Computed values

When CuAu-I In0.5Al0.5As is calculated with r²SCAN+rVV10, the volume per atom is 25.2 A^3/atom.